{"formula": "B4WY", "sg": "Pbam, no. 55", "xc": "r²SCAN", "volume per atom [Å³/atom]": 10.6}
{"formula": "Cs2Li2O4Ti", "sg": "P-1, no. 2", "xc": "r²SCAN", "volume per atom [Å³/atom]": 17.1}